When TaWN2 in Pmm2 is calculated with DFT-r2SCAN, the length of lattice vector a is 2.881 Å, the lattice constant b is 8.690 Å and the length of lattice vector c is 5.015 Å. When Zn0.6Mg0.4O (alloy, wurtzite, P63mc) is measured, the optical gap is 4.35 eV (film, 298 K, approximate, excitonic absorption edge, barrier layers, optical transmittance). We ran DFT-PBEsol on N substituting for O (site 1 of 3) in Mg2Zn3O5 in C2/m (1 in 15) and found that its calculated width of the largest electronic gap close to EF is 1.467 eV and its calculated energy gap between occupied and unoccupied states is 0.000 eV. When hexagonal TiMoTe4 in P-6m2 is calculated with rev-vdW-DF2, the electronic DOS in a window of about ±0.4 eV centered on the Fermi energy is 0.409 states/eV per atom. When a neutral In-on-Ga antisite in InGaBAs3 in P3m1 (24-atom cell, from the pure elements) is calculated with PET-MAD-S 1.6 (machine-learned potential), the defect formation enthalpy ΔHf is 0.6 eV. When a (11-20)-oriented trigonal Ga2CO surface in P3m1 (6.6 Å film) is calculated with MACE-MPA-0 (machine-learned potential), the surface energy per unit area is 0.8 J/m2. When a (111)-oriented cubic ordered Mg0.25Cd0.75 surface in Pm-3m (5.1 Å film) is calculated with SevenNet-0 (machine-learned potential), the surface energy per unit area is 0.4 J/m2. When hexagonal Mg10CdPb in P-62m is calculated with DFT-PBEsol, the formation energy per atom is 0.0 eV atom⁻¹. When the (11-20) surface of NbMoN2 in P-6m2 (5.9 Å film) is calculated with DFT-PBEsol, the mean nearest-neighbor separation is 2.065 Å, the distance between the top and bottom atomic planes of the slab is 4.345 Å and the separation of the closest pair of atoms is 2.019 Å.